Calculated properties

BaRuIrGe2 (F222, no. 22) was studied in PBEsol, where its V/N equals 20.1 Å³ per atom. Within r²SCAN, Ta5Sn (Cmmm, no. 65) is found to have an E_f of -0.04 eV/atom.